Simulation summary

When H interstitial solute at the (101) TB in MnP-type NiSi (one solute atom per 1.01 nm²) is calculated with PBEsol (remark: not checked against measurements), the segregation energy from an interstitial site in bulk NiSi (negative if bound) (most stable site) is -0.76 eV.